Simulation summary

NiAs-type IrSn (P6$_3$/mmc, no. 194), (11$\bar{2}$0) biaxial strain, ε = +0.75%
functional: DFT-r2SCAN
strain normal to the (11-20) plane: -0.911 %

In2Al5P6As (R3m), +0.75% biaxial strain in the (11-20) plane
functional: DFT-HSE06
strain normal to the (11-20) plane: -0.459 %

hexagonal RhCo$_7$ intermetallic (P$\bar{6}$m2, no. 187), (11$\bar{2}$0) biaxial strain, ε = -1.2%
functional: DFT-r2SCAN
strain normal to the (11-20) plane: 1.344 %

trigonal Mg$_5$ZnSe$_3$Te$_3$ (P3m1, no. 156), (11$\bar{2}$0) biaxial strain, ε = +1.5%
functional: DFT-HSE06
strain normal to the (11-20) plane: -1.315 %

Ba3Mg3In2Ga (P-62m), +1% biaxial strain in the (11-20) plane
functional: DFT-r2SCAN
strain normal to the (11-20) plane: -0.994 %

corundum-type Mg$_4$Ta$_2$O$_9$ (P$\bar{3}$c1, no. 165), (11$\bar{2}$0) biaxial strain, ε = -2%
functional: DFT-PBEsol
strain normal to the (11-20) plane: 1.482 %

trigonal titanium cobalt silicide (TiCo$_2$Si$_6$) (P$\bar{3}$m1, no. 164), (11$\bar{2}$0) biaxial strain, ε = -1%
functional: DFT-r2SCAN
strain normal to the (11-20) plane: 0.835 %

Ti3GeN2 (P63/mmc), -2.25% biaxial strain in the (11-20) plane
functional: DFT-r2SCAN
strain normal to the (11-20) plane: 1.763 %

hexagonal diamond Si (P63/mmc), -1.2% biaxial strain in the (11-20) plane
functional: DFT-r2SCAN
strain normal to the (11-20) plane: 0.574 %

FeMg6Ge2 (P-62m), -3% biaxial strain in the (11-20) plane
functional: DFT-r2SCAN
strain normal to the (11-20) plane: 1.702 %

D019 Ti$_3$Al, (11$\bar{2}$0) biaxial strain, ε = -0.5%
functional: DFT-r2SCAN
strain normal to the (11-20) plane: 0.412 %

rhombohedral CdGaSbS (R3m, no. 160), (11$\bar{2}$0) biaxial strain, ε = +3%
functional: DFT-r2SCAN
strain normal to the (11-20) plane: -1.824 %